DFT results

crystal, symmetry, theory, result
trigonal CrNaO8S2, "P-3, No. 147", r2SCAN+U, mean electron effective mass 36.00 electron masses
tetragonal Sc3GaAl2 intermetallic, "P4/mmm, No. 123", DFT (r2SCAN), mean Bader basin volume (Sc) 12.5 Å³; mean Bader basin volume (Ga) 25.2 Å³; mean Bader basin volume (Al) 25.5 Å³
cubic EuHg intermetallic, "Pm-3m, No. 221", DFT (r2SCAN), plasma frequency 4.17 eV; rms Fermi velocity 5.33 ×10⁵ m/s; resistivity times mean free path 16.1 ×10⁻¹⁶ Ω m²
hexagonal BaIrAl9 intermetallic, "P63/mmc, No. 194", DFT (r2SCAN), permittivity at 633 nm (ε1) -3.0; permittivity at 633 nm (ε2) 31